Formula, Symmetry, Case, Functional, Result
ReVTa, #74, -, PBEsol, longest Re–neighbour distance in the first coordination sphere 2.573 Å
Re3B, #63, pressurized to 3 GPa, PBE, longest Re–neighbour distance in the first coordination sphere 2.242 Å; volumetric strain -0.802 %
WMo2ReS8, Pmm2, -, r2SCAN+D3(BJ), longest Re–neighbour distance in the first coordination sphere 2.401 Å